First-principles data

compound; symmetry; case; theory; formation energy E_f [eV]
rhombohedral Zn4Cd2MgTe7; R3m; neutral interstitial O (O_i), 42-atom cell, from the pure elements; HSE06; -0.29
Ca2PdH4; I4/mmm; neutral Pd vacancy, 35-atom cell, from the pure elements; MACE-MPA-0 (machine-learned potential); 1.60